compound & case & theory & remark & segregation energy from a substitutional site in bulk Ir (negative if bound) [eV] \\
\hline
Cl at the coincidence interface of Ir(111) with N-terminated wurtzite AlN(000-1) & substituting for Ir 1.7 Å from the interface plane, one solute atom per 0.77 nm², matched at 4:3 surface cells, rotated by 30°, AlN strained by 1% and 1% & DFT-r2SCAN & not checked against measurements; an idealized interface, with no sites tried inside the AlN; the solute relaxes over 1 Å off that site & -2.07 \\
Si at the Σ3 (112)[1-10] symmetric tilt grain boundary in fcc Ir & substituting on the most compressed Ir site, one solute atom per 0.72 nm² & DFT-r2SCAN & this method missed its lab check & 0.11 \\